Computed values

| compound | symmetry | system | lab value | theory | remark | resistivity from phonons at 300 K (in the basal plane) [μΩ cm] | resistivity from phonons at 300 K (along c) [μΩ cm] | electron-phonon coupling constant λ | electrons' mean free path at 300 K [nm] |
|---|---|---|---|---|---|---|---|---|---|
| MgCu | P4/mmm | - | - | DFT-r2SCAN | - | 4.013 | 3.991 | 0.260 | 22.15 |
| ScPt5Si | P4/mmm | - | - | DFT-r2SCAN | - | 8.656 | 13.59 | 0.177 | 22.10 |
| PSc2 | P4/nmm | - | - | DFT-r2SCAN | - | 29.96 | 209.7 | 0.336 | 4.000 |
| V | Im-3m | -0.75% uniaxial strain along [111] | unstrained V (Im-3m): resistivity = 19.9 μΩ cm (293 K), resistivity = 20 μΩ cm (293 K), electron–phonon coupling constant = 0.6 (empirical, from tunnelling or Tc measurements) | DFT-PBEsol | - | 24.37 | 24.38 | 1.618 | 1.583 |
| BaCu4Pt | P-6m2 | - | - | DFT-r2SCAN | - | 24.94 | 15.18 | 0.251 | 11.29 |
| CaPt3B | P4mm | - | - | DFT-r2SCAN | - | 18.75 | 19.04 | 0.402 | 9.273 |
| AuNiSn2 | P-3m1 | - | - | DFT-r2SCAN | - | 8.683 | 20.12 | 0.425 | 11.54 |
| Al5Cu | P-3m1 | - | - | DFT-r2SCAN | - | 5.234 | 8.124 | 0.492 | 13.09 |
| CuInZr | P63/mmc | - | - | DFT-r2SCAN | - | 30.64 | 46.21 | 0.282 | 8.266 |
| V5RuGa2 | P-4m2 | - | - | DFT-r2SCAN | doubtful | 124.2 | 265.9 | 0.971 | 1.012 |
| CN5Zr6 | P-31m | keeping the Nb6CN5 lattice | - | DFT-PBEsol | - | 16.98 | 8.681 | 0.361 | 10.99 |
| CuRu2Ta | I-4m2 | - | - | DFT-PBEsol | doubtful | 86.95 | 117.4 | 1.265 | 1.370 |
| In3Rh2Sc3 | P-62m | - | - | DFT-r2SCAN | - | 33.27 | 18.36 | 0.451 | 5.352 |
| AuHf4Rh | P4/mmm | - | - | DFT-r2SCAN | - | 19.24 | 53.76 | 0.307 | 7.168 |
| Ca2RuN2 | I4/mmm | - | - | DFT-r2SCAN | - | 30.14 | 35.29 | 0.250 | 9.713 |
| PtAuZn | I4mm | - | - | DFT-r2SCAN | - | 5.256 | 5.194 | 0.236 | 20.15 |
| SrPd2Au4 | I4/mmm | - | - | DFT-r2SCAN | - | 12.02 | 24.61 | 0.204 | 17.48 |
| Ti6Ga2P | P-62m | - | - | DFT-r2SCAN | - | 110.0 | 18.63 | 0.366 | 4.741 |
| AsNi5Zr | P4/mmm | keeping the ZrPd5As lattice | - | DFT-r2SCAN | - | 74.00 | 72.79 | 0.355 | 3.727 |
| Ag2ScY3 | P4/mmm | - | - | DFT-r2SCAN | - | 41.47 | 154.6 | 0.449 | 3.357 |
| Ti4AsSiN2 | P-6m2 | - | - | DFT-r2SCAN | - | 22.89 | 51.61 | 0.387 | 5.574 |
| BaCuGe2Si | I4mm | - | - | DFT-r2SCAN | - | 9.613 | 63.77 | 0.301 | 15.58 |
| AuPtY2 | P4/mmm | - | - | DFT-r2SCAN | - | 22.14 | 23.00 | 0.687 | 4.390 |
| LaY4 | I4/m | - | - | DFT-r2SCAN | doubtful | 235.5 | 147.5 | 1.388 | 0.909 |